DFT results

Calculations on Ba<sub>2</sub>Co<sub>2</sub>O<sub>5</sub> (P-1, #2) with r²SCAN+U yield a net moment of 0.1 μB per atom.

With DFT-r2SCAN, we obtain for Zr<sub>5</sub>SnSb<sub>3</sub> (Amm2, #38) a net moment of 0.0 μB per atom.